DFT results

r2SCAN+rVV10 predicts that a film of trigonal Co₂AlSi₂ (0001) on tetragonal Mo₅Ge₃ (110) has a work of separation of 3.28 J/m², a shortest distance across of 2.29 Å and a contact potential of 0.499 eV.
r2SCAN+rVV10 predicts that a film of cubic Fe₄N (111) on hexagonal C (0001) has a work of separation of 0.420 J/m², a shortest distance across of 2.12 Å and a contact potential of 0.705 eV.
r2SCAN+rVV10 predicts that a film of rock-salt MgO (100) on zircon-type HfSiO₄ (110) has a work of separation of 0.892 J/m², a shortest distance across of 2.08 Å and an interface dipole of -1.29 eV.
r2SCAN+rVV10 predicts that a film of bcc Nb (110) on monoclinic B₄C (010) (remark: this method failed a lab check: work of separation) has a work of separation of 4.88 J/m².
r2SCAN+rVV10 predicts that a film of fcc Ag (100) on cubic LaN (100) (remark: this method failed a lab check: work of separation) has a work of separation of 1.07 J/m².
r2SCAN+rVV10 predicts that R-3m B6P(01-12) on Fd-3m Si(110) has a work of separation of 3.25 J/m², a shortest distance across of 2.00 Å and an interface dipole of -0.465 eV.
r2SCAN+rVV10 predicts that a film of orthorhombic MoO₃ (100) on trigonal SnS₂ (0001) has a work of separation of 0.163 J/m², a shortest distance across of 3.06 Å and an interface dipole of 0.101 eV.
r2SCAN+rVV10 predicts that a film of cubic YSb (100) on fcc Au (111), fit 2 has a work of separation of 1.63 J/m², a shortest distance across of 2.71 Å and a contact potential of -1.18 eV.
r2SCAN+rVV10 gives a film of fcc Pt (111) on tetragonal TiAl (101) a work of separation of 5.95 J/m², a shortest distance across of 2.58 Å and a contact potential of 1.40 eV.
r2SCAN+rVV10 predicts that Pm-3m YB6(111) on P-6m2 WC(11-20) has a work of separation of 3.52 J/m², a shortest distance across of 1.63 Å and a contact potential of -0.556 eV.
r2SCAN+rVV10 predicts that a film of hexagonal WSe₂ (0001) on cubic GaSb (111)A has a work of separation of 0.332 J/m², a shortest distance across of 3.42 Å and an interface dipole of -0.114 eV.
r2SCAN+rVV10 gives a film of hexagonal Pd₂Si (0001) on rhombohedral Y₆WO₁₂ (112̄0) (remark: this method failed a lab check: work of separation) a work of separation of 1.21 J/m².